Simulation summary

3C-SiC in F4̄3m, C antisite on the Si site next to Al replacing Si, 3C polytype, charge 0, spin 1/2, about Cs symmetry, nucleus: C with 4 C at 1.59 to 1.69 Å, part of the defect, 1.59 Å from the atom with the most spin / r2SCAN on HSE06 geometries (remark: in a test radical the isotropic part was over 25% off the all-electron value) / ¹³C isotropic hyperfine parameter a_iso -14.8 MHz / dipolar ¹³C hyperfine coupling constant T (A∥ = a_iso + 2T) 1.22 MHz
C in Fd-3m, As on C's site next to N on C's site, charge +1, spin 1/2, about Cs symmetry, nucleus: C with 4 C at 1.53 to 1.55 Å, 2.33 Å from the atom with the most spin, mean of 2 alike / PBEsol on HSE06 geometries / ¹³C isotropic hyperfine parameter a_iso 37.2 MHz / dipolar ¹³C hyperfine coupling constant T (A∥ = a_iso + 2T) 3.50 MHz / Voronoi spin population of the atom 0.034 electrons